The Au_i defect in ZB InP (charge +1) was studied in DFT (PBEsol) (remark: rough, as an atom is too loosely held to be harmonic), where its Au self-force constant along the softest principal axis equals 1.3 eV/Å², its intermediate principal value of the onsite force-constant tensor Φ_ii of the gold atom equals 5.8 eV/Å² and its Au self-force constant along the stiffest principal axis equals 5.8 eV/Å².